Formula	System	Theory	Remark	Log10 of the rate of crossing the barrier in s⁻¹ (from the gas at 1 Torr, per free site, 25 °C)	Log10 of the rate of crossing the barrier in s⁻¹ (from the gas at 1 Torr, per free site, 250 °C)	Log10 of the rate of crossing the barrier in s⁻¹ (from the gas at 1 Torr, per free site, 600 °C)	Log10 of the rate constant of crossing the barrier in s⁻¹ (from the adsorbed state, 25 °C)	Log10 of the rate constant of crossing the barrier in s⁻¹ (from the adsorbed state, 250 °C)	Log10 of the rate constant of crossing the barrier in s⁻¹ (from the adsorbed state, 600 °C)
α-cristobalite SiO2(101) with 4.9 single silanols per nm²	etch step (*NH)SiF2(CH3) + H2O(g) → *NH2 + SiF2(CH3)(OH)(g) (H2O breaking the last Si-N back bond), 1.63 nm² cell	transition-state theory on HSE06-D3(BJ)//r2SCAN+rVV10	r2SCAN+rVV10 missed its lab check on barriers	-7.8	-3.6	-1.2	-6.8	1.6	6.0